Calculated properties

amorphous Al2O3 surface with an OH density of 7.2 nm⁻², reaction O-H* + SiMe3Cl → O-SiMe3* + HCl (SiMe3Cl = chlorotrimethylsilane), cell footprint 1.11 nm² | ωB97M-V//r2SCAN+rVV10 (remark: not checked against measurements; one patch of a glass that a learned potential made; other bonds change too; the slab has a lower form) | adsorbed-product state energy with respect to the isolated reactants -0.74 eV | overall reaction energy, separated reactants to separated products -0.45 eV | by-product desorption energy 0.29 eV
bare Cu(111), reaction RuO4 → RuO3* + O* at a full inhibitor layer of trichloro(propyl)silane (bound by Si(nPr)Cl3 → SiC3H7Cl2* + Cl*; 2.0 per nm²), 1.48 nm² cell | r2SCAN+rVV10 (remark: not checked against measurements; the inhibitors move aside, over an unknown barrier) | adsorbed-product state energy with respect to the isolated reactants -4.08 eV
dissociation step *CHCHCCCH → *CHCHC + *CHC on the (111) facet of NiSi terminated by both Ni and Si | optB88-vdW//rev-vdW-DF2 (remark: not checked against measurements) | ΔE_r (each adsorbed species calculated separately) 0.47 eV
I–H bond scission in adsorbed HI on Rh(111) with an I precoverage of 6.0 × 10^14 cm⁻², 1.01 nm² of surface per periodic cell | RPBE//rev-vdW-DF2 (remark: not checked against measurements) | ΔE_r (each adsorbed species calculated separately) -0.86 eV
the reaction SiCl2F* → SiClF* + Cl* on Si-terminated PtSi(011) (axes b < a < c) | optB88-vdW//rev-vdW-DF2 (remark: not checked against measurements) | ΔE_r (each adsorbed species calculated separately) -0.29 eV
CCHCCCH(C)O* fragmentation step giving CCHCC* + CCHO* on an Ru(10-15) slab | RPBE//rev-vdW-DF2 (remark: not checked against measurements) | ΔE_r (each adsorbed species calculated separately) -1.31 eV
elementary step WOF3* + * → WF3* + O* on W(110) | r2SCAN+rVV10//rev-vdW-DF2 (remark: this method puts whole depositions too far uphill) | ΔE_r (each adsorbed species calculated separately) -0.56 eV
dehydrated a-SiO2 (1.4 free OH nm⁻², strained and exposed Si), reaction O-H* + GeH4 → O-GeH3* + H2, cell footprint 1.45 nm² | r2SCAN+rVV10 (remark: not checked against measurements; one patch of a glass that a learned potential made; the slab has a lower form) | adsorbed-product state energy with respect to the isolated reactants -0.38 eV | overall reaction energy, separated reactants to separated products -0.34 eV | by-product desorption energy 0.04 eV
reaction Al(C2H5)(Cp)* → Al(C2H5)* + (Cp)* on Al-terminated Al3Ta(110) | rev-vdW-DF2 (remark: this method puts whole depositions too far uphill) | ΔE_r (each adsorbed species calculated separately) 0.09 eV
AlCl2(ads) → AlCl(ads) + Cl(ads) on Al3Sc(111) with mixed Al/Sc termination | rev-vdW-DF2 (remark: this method puts whole depositions too far uphill) | ΔE_r (each adsorbed species calculated separately) -0.07 eV
a-SiOC (9 at.% C, H-free, Si42C10O64 supercell), reaction Si-O + NH3 → Si-NH2 + H-O of one molecule with one Si-O bond, one scissile bond of 1.67 Å selected for a low-lying transition state, with 4 O around the target Si and 2 Si around the leaving O, whose other bond is at 158° to it | PBE0-D3(BJ) on r2SCAN+rVV10 geometries (remark: the same calculation in r2SCAN+rVV10 missed its lab check on reaction energies; the glass is a bond-switching model) | product-state energy with the free molecule plus empty glass as the zero of energy (negative = more stable) -0.81 eV
elementary step MoO2I* + * → MoOI* + O* on Mo(110) | r2SCAN+rVV10//rev-vdW-DF2 (remark: this method puts whole depositions too far uphill; a bond is so stretched that an adsorbate may be little more than its pieces) | ΔE_r (each adsorbed species calculated separately) -0.45 eV